First-principles data

[a mean-field microkinetic model on optB88-vdW//rev-vdW-DF2 (worse than guessing on published processes)] thermal ALD of Mo on Mo(110) from Mo(PhEt)2, then O2, doses: 10 Pa for 2 s then 100 Pa for 10 s, with 5 s purges, PhEt: ethylbenzene (remark: this model missed its lab check; the model has no sink for the precursor's carbon, so any that stays limits growth; saturation is unsure, as dense layers rebuild the surface; no growth of Mo, with solid MoO2 favoured; that may be false, as this functional puts deposition too far uphill): net Mo deposition per ALD cycle at 100 °C = 0.00 atoms/nm²